First-principles data

When S substituting for O (site 5 of 7) in Ba2Ti13O22 (Cmce) (1 in 44) is calculated with r²SCAN, the substitution energy E_sub is 4.42 eV.

When Ta substituting for Zr (Ta_Zr) (8-fold site) in Zr5GaSn3 (No. 193) (1-in-20 replacement) is calculated with r²SCAN, the substitution energy E_sub is 0.98 eV.

When W substituting for Nb (W_Nb) in NbAsTe (No. 12) (1-in-10 replacement) is calculated with SCAN+rVV10 (remark: doubtful: it includes the strain energy of another functional's geometry), the substitution energy E_sub is 2.24 eV.

We ran r²SCAN+D3(BJ) on In substituting for Sn (In_Sn) in TiSnTaSe6 (No. 156) (1-in-4 replacement) and found that its substitution energy E_sub is 0.03 eV.

We ran GGA-PBEsol on Ca substituting for Ti (Ca_Ti) in AlB2-type titanium diboride (1-in-8 replacement) and found that its substitution energy E_sub is 4.20 eV.

We ran GGA-PBEsol on Nb substituting for Ta (Nb_Ta) (14-fold site) in Zr2Ta3Ge4 (No. 14) (1-in-12 replacement) and found that its substitution energy E_sub is -0.24 eV.

When Ge substituting for As (Ge_As) in CuAsSe (No. 62) (1-in-8 replacement) is calculated with SevenNet-0 (machine-learned potential), the substitution energy E_sub is -0.11 eV.

When Pt substituting for Nb (Pt_Nb) (site 1 of 2) in β-bismuth orthoniobate (1-in-4 replacement) is calculated with SevenNet-0 (machine-learned potential), the substitution energy E_sub is 7.79 eV.

When Ge substituting for Ga (Ge_Ga) (next to 4 As) in In2Ga2As3Sb (No. 25) (1-in-8 replacement) is calculated with PET-MAD-S 1.6 (machine-learned potential), the substitution energy E_sub is 1.05 eV.

We ran SevenNet-l3i5 (machine-learned potential) on Ta substituting for Sc (Ta_Sc) (next to 1 Pd, 4 Rh and 3 Zn) in Sc4Rh2PdZn (No. 166) (1-in-16 replacement) and found that its substitution energy E_sub is 1.13 eV.

We ran vdW-DF-cx on Au substituting for Ag (Au_Ag) in silver(I) tricyanomethanide (No. 46) (1-in-6 replacement) (remark: doubtful: it includes the strain energy of another functional's geometry) and found that its substitution energy E_sub is 0.74 eV.

We ran HSE on Ga substituting for Ge (Ga_Ge) in orthorhombic perovskite zinc metagermanate (1-in-8 replacement) (remark: doubtful: it includes the strain energy of another functional's geometry) and found that its substitution energy E_sub is 2.12 eV.

We ran AM05 on Cd substituting for Si (Cd_Si) in β-distrontium silicate (1-in-4 replacement) (remark: doubtful: it includes the strain energy of another functional's geometry) and found that its substitution energy E_sub is 11.10 eV.

We ran GGA-PBEsol on Sc substituting for vanadium (Sc_V) in B2 VRu (1-in-16 replacement) and found that its substitution energy E_sub is -0.82 eV.

When Co substituting for Al (Co_Al) (4-fold site) in Mg2InAl3O8 (No. 12) (1-in-6 replacement) is calculated with HSE (remark: doubtful: it includes the strain energy of another functional's geometry), the substitution energy E_sub is 4.78 eV.

We ran r²SCAN+rVV10 on Fe substituting for Ga (Fe_Ga) (site 2 of 3) in InGa5PAs5 (No. 3) (1-in-10 replacement) (remark: doubtful: it includes the strain energy of another functional's geometry) and found that its substitution energy E_sub is 1.63 eV.

When Ge substituting for Al (Ge_Al) in LaYAl2 (No. 123) (1-in-16 replacement) is calculated with r²SCAN+SOC, the substitution energy E_sub is -0.59 eV.

When Nb substituting for Ti in Ti2Ir6B (Fm-3m) (1 in 8) is calculated with optB88-vdW (remark: doubtful: it includes the strain energy of another functional's geometry), the substitution energy E_sub is 0.82 eV.

We ran HSE on Li substituting for Ag (13-fold site) in BaMg2Ag4Zn (R-3m) (1 in 16) and found that its substitution energy E_sub is -0.02 eV.

When Cl substituting for O (Cl_O) (site 1 of 3) in cadmium gallium oxide (No. 40) (1-in-24 replacement) is calculated with SevenNet-l3i5 (machine-learned potential), the substitution energy E_sub is 1.25 eV.

When Mn substituting for Mo (Mn_Mo) in Chevrel-phase Mo3S4 (1-in-12 replacement) is calculated with r²SCAN+rVV10 (remark: doubtful: it includes the strain energy of another functional's geometry), the substitution energy E_sub is 0.55 eV.

When Ru substituting for Co (Ru_Co) in CoAuSn2 (No. 164) (1-in-9 replacement) is calculated with r²SCAN, the substitution energy E_sub is -0.06 eV.

We ran PET-MAD-S 1.6+D3(BJ) (machine-learned potential) on Se substituting for As (Se_As) in FrK2As (No. 225) (1-in-8 replacement) and found that its substitution energy E_sub is -1.49 eV.

When Cl substituting for B in YB (R-3m) (1 in 14) is calculated with r²SCAN, the substitution energy E_sub is 0.64 eV.

When Ge substituting for Sn (site 1 of 3) in Sn3Si11C2 (P3m1) (1 in 9) is calculated with r²SCAN+SOC (remark: doubtful: it includes the strain energy of another functional's geometry), the substitution energy E_sub is -0.90 eV.

We ran r²SCAN on Nb substituting for Ta (Nb_Ta) in monoclinic lanthanum orthotantalate (1-in-4 replacement) and found that its substitution energy E_sub is 0.76 eV.

We ran r²SCAN on Lu substituting for Pd (Lu_Pd) in pyrite-type palladium dinitride (No. 205) (1-in-8 replacement) (remark: doubtful) and found that its substitution energy E_sub is -3.47 eV.

We ran SOGGA on Ti substituting for Ta (Ti_Ta) in Bi3TaO7 (No. 20) (1-in-4 replacement) (remark: doubtful: it includes the strain energy of another functional's geometry) and found that its substitution energy E_sub is 1.27 eV.

We ran LDA on Zr substituting for Sc (site 2 of 2) in Y3Sc2In3N8 (Cm) (1 in 4) (remark: doubtful: it includes the strain energy of another functional's geometry) and found that its substitution energy E_sub is 0.01 eV.

When N substituting for C in V4ZnGeC2 (P-6m2) (1 in 8) is calculated with GGA-PBEsol, the substitution energy E_sub is -1.35 eV.

We ran rVV10 on Se substituting for S (site 3 of 4) in HfZr2TaS8 (C2/m) (1 in 16) and found that its substitution energy E_sub is 0.65 eV.

We ran HSE on Sn substituting for Nb (Sn_Nb) in TiNbCo6 (No. 187) (1-in-6 replacement) and found that its substitution energy E_sub is 1.77 eV.